First-principles data

formula	case	theory	average length of the bonds undergoing the stretching vibration [Å]	Cartesian IFC between the bonded atoms in the bond direction [eV/Å²]	H-bond length d(H···O) [Å]
hydroxylated (101) face of α-cristobalite SiO$_{2}$ with 4.9 OH nm⁻² present as single silanols	band of the O-H stretch of weakly hydrogen-bonded OH bonded to Si (the higher in wavenumber of 2 such; 2 modes per cell) at the reacting site before the step O-H* + Hf(OEt)4 → O-Hf(OEt)3* + EtOH, in-plane cell area of 1.6 nm²	r2SCAN+rVV10	0.964	48.9	2.55